First-principles data

With DFT (r2SCAN), we obtain for AgAu5Zn2 (I4/mmm) an enthalpy of formation of -0.12 eV atom⁻¹.
Calculations on Mg2Cd3ZnO6 (C2) with MACE-MPA-0 (machine-learned potential) yield a lowest ω_opt(Γ) (< 0 if imaginary) of 55.90 1/cm.
With DFT (r2SCAN), we obtain for Li2Ca2Br5Cl (P1) an atomic volume of 27.3 Å³/atom.
With hybrid DFT (HSE06), we obtain for ZnNiP (I4/mmm) a D(E) averaged from about 0.2 eV below to about 0.2 eV above E_F of 0.168 states/eV per atom.
Calculations on MgCdZr2Zn2 (Imma) with AM05 (remark: doubtful: it includes the strain energy of another functional's geometry) yield a ΔH_mix relative to MgZrZn (P4/nmm) and CdZrZn (P4/nmm) of -24.20 meV/atom.
Calculations on WPt5 (P-62m) (+1% uniaxial strain along [1-100]) with DFT-PBEsol yield an atomic volume of 15.1 Å³/atom.
Calculations on GaAl2B2P5 (R3m) with DFT (r2SCAN) yield a direction-averaged hole mass m_h (harmonic mean) of 0.354 m_e.
With DFT-PBEsol, we obtain for MgTiIrAl (F-43m) a linear birefringence (e-ray index minus o-ray index) of 0.000.
With HISS, we obtain for Ba3SrAsBiO (Imm2) an electron band mass of 0.25 m_e.
Calculations on PtNi3 (R-3m) (shear strain of +3% between the [1-100] and [0001] directions) with hybrid DFT (HSE06) (remark: doubtful: the cell isn't fully relaxed) yield a magnetic moment per atom of 0.77 μB/atom. Experiment gives unstrained Ni0.75Pt0.25 (alloy) a saturation moment per atom of 0.44 μB.
With HSE12s, we obtain for Ta2Nb4CN2 (C2) a D(E) averaged from about 0.2 eV below to about 0.2 eV above E_F of 0.266 states/eV per atom.
Calculations on Ag2Al2Se3S (C2) with MS2 (remark: doubtful: this method may have relaxed the cell to another structure than the given one) yield a ΔH_mix relative to AgAlSe2 (I-42d) and AgAlS2 (I-42d) of 2.291 meV/atom.